Calculated properties

AgHSe (Cc, no. 9)
functional: optB88-vdW
electron band mass: 0.23 m0

CrO (P42/mmc), -2.4% biaxial strain in the (001) plane, other dimensions held
functional: DFT-PBEsol
remark: doubtful: the gap is so narrow that the bands may be inverted
electron band mass: 0.48 m0

C₄H₄TlI₃N₂ (P1̄, no. 2)
functional: rVV10
remark: doubtful
electron band mass: 1.47 m0

Rb2Ag2SnSe4 (C222)
functional: DFT (LDA)
electron band mass: 0.18 m0